DFT results

Task: estimate the r²SCAN result for In substituting for Cd in SnCdSe2 in P4/mmm (1 in 8).
Answer: a-axis length 4.148 Å, unit-cell edge length c 5.861 Å, mean distance between the dopant and its 6 nearest neighbours 3.049 Å and ΔV/V (per-atom volumes) 0.714 %

Q: What does r²SCAN give for TiRu$_2$Si (titanium ruthenium silicide) in Fm-3m, no. 225?
A: The Voigt–Reuss–Hill shear modulus is 149.0 GPa, the E$_{VRH}$ is 376.7 GPa, the C$_{11}$ is 498.8 GPa, the C$_{12}$ is 149.4 GPa, the C$_{44}$ is 134.0 GPa and the Poisson's ratio ν$_H$ in the Hill approximation is 0.264.

Q: What does GAM give for intermetallic Fe$_5$Ag$_2$Pt$_2$Ni in Pmm2, no. 25?
A: The magnetic moment is 1.65 μB/atom.

Q: What does TASK give for a substitutional As impurity at the O site (site 1 of 4) in monazite-type lanthanum orthovanadate (1 out of 16)?
A: The M$_{tot}$ per cell is 1 μB and the maximum local spin moment is 0.388 μB.

Task: estimate the GGA-PBEsol result for intermetallic La$_4$Y$_4$Sc in I4/mmm, no. 139.
Answer: bulk elastic modulus 37 GPa

Task: estimate the TPSS result for the (11-20) surface plane of LaSeF (lanthanum fluoroselenide) in P6$_3$/mmc, no. 194 (8.4 Å thick film).
Answer: ionization energy 4.99 eV

Task: estimate the r²SCAN result for a neutral missing Hf atom (site 2 of 2) in Hf$_2$WIrO$_8$ (hafnium tungsten iridium oxide) in Cmm2, no. 35 (supercell of 24 atoms).
Answer: mean outward relaxation of the nearest neighbours around the defect 0.123 Å and largest displacement magnitude among host-lattice atoms 0.194 Å

Q: What does HSE give for intermetallic TiCo$_2$Al$_2$ in R3m, no. 160?
A: The magnetic moment is 0.82 μB/atom.

Task: estimate the r²SCAN result for Heusler InMgNi$_2$(110) (6.5 Å thick film).
Answer: mean nearest-neighbour distance 2.565 Å, slab thickness d between the centres of the outermost atoms 4.625 Å and minimum nearest-neighbour distance 2.449 Å

Task: estimate the r²SCAN result for intermetallic CaNi$_2$Ga$_2$ in I4/mmm, no. 139.
Answer: a-axis length 4.098 Å, unit-cell edge length c 9.784 Å, ρ 6.003 g cm⁻³, mean nearest-neighbour distance 2.522 Å and minimum nearest-neighbour distance 2.327 Å

Q: What does HSE give for a substitutional Hf impurity at the Mo site in intermetallic Ti$_3$Mo$_2$Ni in P4/mmm, no. 123 (1 out of 8)?
A: The density of states N(E) averaged over approximately E$_F$ ± 0.4 eV is 0.825 states/eV per atom.

Task: estimate the r²SCAN+SOC result for a substitutional Na impurity at the Ca site (11-fold site) in intermetallic Ca$_2$Pd$_3$Sn$_2$ in R3m, no. 160 (12.5% Na substitution).
Answer: density of states N(E) averaged over approximately E$_F$ ± 0.4 eV 0.488 states/eV per atom

Q: What does HSE give for intermetallic Mg$_4$Y$_3$Cu$_2$ in C2/m, no. 12?
A: The theoretical band gap is 0.00 eV.

Task: estimate the HSE result for a neutral missing N atom in a sheet of N$_2$O$_6$Pd (supercell of 36 atoms) (remark: doubtful).
Answer: ionization energy 8.41 eV

Task: estimate the GGA-PBEsol result for a substitutional Zr impurity at the vanadium site in intermetallic Nb$_2$VW in P4/mmm, no. 123 (1 out of 8) (remark: not the ground state; doubtful).
Answer: substitutional energy 0.41 eV

Task: estimate the r²SCAN+rVV10 result for Pb substituting for Cu in CuH6N2Br in C2/c (1 in 4).
Answer: M$_{tot}$ per cell 1 μB and maximum local spin moment 0.183 μB

Q: What does HISS+SOC give for the (001) surface plane of LuNbO$_4$ (lutetium orthoniobate) in C2/m, no. 12 (6.7 Å thick film)?
A: The theoretical band gap is 5.74 eV.

Task: estimate the r²SCAN result for AsCuGeZr in P4/nmm, no. 129.
Answer: density of states N(E) averaged over approximately E$_F$ ± 0.4 eV 0.174 states/eV per atom

Task: estimate the r²SCAN+D4 result for a sheet of USb2O6 in C2/m (2 layers).
Answer: conduction band minimum below the vacuum level 4.32 eV

Task: estimate the GGA-PBEsol result for UWB$_4$ (uranium tungsten boride) in Cmmm, no. 65.
Answer: mean atomic volume 10.2 A^3/atom

Task: estimate the HSE result for a substitutional Ru impurity at the Fe site in intermetallic Fe$_2$PtNi in I4/mmm, no. 139 (1 out of 16) (remark: doubtful: the cells may be in different spin or electronic states, so their differences needn't come from the stated change).
Answer: density of states N(E) averaged over approximately E$_F$ ± 0.4 eV 0.333 states/eV per atom, spin polarization near the Fermi level -35.51 % and maximum local spin moment 3.423 μB

Task: estimate the EAM (force field) result for the (010) surface of NiCu5 in Amm2 (7.5 Å film).
Answer: surface energy per unit area 2.30 J/m2

Q: What does HSE give for a freestanding sheet of CaTlBr$_3$ (calcium thallium bromide) in P2$_1$/m, no. 11 (1L) (remark: doubtful)?
A: The electron band mass is 1.06 m_e.

Q: What does GGA-PBEsol give for a (110) film of Ba2MgAu (about 8 Å thick (on the ordered crystal's own axes), with Cu for the outermost Au)?
A: The workfunction is 2.46 eV.

Task: estimate the GGA-PBEsol result for intermetallic Ti$_8$Mn$_2$CoRh$_5$ in I4/mmm, no. 139 (remark: doubtful).
Answer: magnetic moment 0.08 μB/atom

Q: What does GGA-PBEsol give for Al$_4$HgSb$_4$Te in Cm, no. 8?
A: The mean atomic volume is 30.2 A^3/atom.

Q: What does r²SCAN give for the (110) surface plane of TiVO$_4$ (titanium vanadium oxide) in C222$_1$, no. 20 (13.8 Å thick film)?
A: The magnetic moment is 0.17 μB/atom.

Task: estimate the r²SCAN+SOC result for a substitutional Pd impurity at the Pt site in intermetallic LiLaPtSn in F-43m, no. 216 (1 out of 8).
Answer: substitutional energy 0.32 eV

Q: What does mBEEF give for AsSbSr$_3$ in Pmmn, no. 59?
A: The direction-averaged hole mass m$_h$ (harmonic mean) is 0.972 m_e.

Q: What does r²SCAN+D3(BJ) give for a substitutional Sb impurity at the Sn site in α-tin(II) oxide (12.5% Sb substitution)?
A: The density of states N(E) averaged over approximately E$_F$ ± 0.4 eV is 0.119 states/eV per atom.

Task: estimate the rVV10 result for KSnFI2 in P21/m.
Answer: E$_f$ -1.73 eV/atom

Q: What does GGA-PBEsol give for a neutral missing Pd atom (site 4 of 4) in intermetallic Ca$_2$MnPd$_9$ in P4/mmm, no. 123 (24-atom supercell, elemental reference states)?
A: The ΔE$_f$ is 1.26 eV.